Simulation summary

Task: estimate the ωB97X-D3(BJ) result for gaseous Si(SiH3)F2⁺ (singlet, cation of: difluoro(silyl)silicon).
Answer: zero-point energy correction 0.857 eV, lowest harmonic frequency 46 cm-1 and largest harmonic wavenumber 2340 cm-1

Task: estimate the ωB97X-D3(BJ) result for gaseous GeCl2I2⁻ (doublet, anion of: dichlorodiiodogermane).
Answer: zero-point energy correction 0.092 eV, lowest harmonic frequency 38 cm-1 and largest harmonic wavenumber 363 cm-1

Q: What does ωB97X-D3(BJ) give for gaseous BMe2(OH)⁺ (doublet, cation of: hydroxydimethylborane)?
A: The zero-point energy correction is 2.408 eV.

Task: estimate the ωB97X-D3(BJ) result for gaseous Co(CO)(NO)(NCMe)⁻ (doublet, anion of: (acetonitrile)(carbonyl)(nitrosyl)cobalt) (remark: the ion is at best metastable).
Answer: zero-point energy correction 1.654 eV

Task: estimate the ωB97X-D3(BJ) result for gaseous GeH2(OMe)⁻ (singlet, anion of: dihydrido(methoxo)germanium).
Answer: zero-point energy correction 1.475 eV, lowest harmonic frequency 160 cm-1 and largest harmonic wavenumber 2975 cm-1

Q: What does ωB97X-D3(BJ) give for gaseous SeH(NCO)⁻ (doublet, anion of: hydrido(isocyanato)selenium)?
A: The zero-point energy correction is 0.502 eV, the lowest harmonic frequency is 61 cm-1 and the largest harmonic wavenumber is 2502 cm-1.

Task: estimate the ωB97X-D3(BJ) result for gaseous BH2(SiH3) (name: (silyl)borane).
Answer: zero-point energy correction 1.196 eV, lowest harmonic frequency 81 cm-1 and largest harmonic wavenumber 2681 cm-1

Q: What does ωB97X-D3(BJ) give for gaseous SiClI (name: chloroiodosilylene)?
A: The zero-point energy correction is 0.065 eV.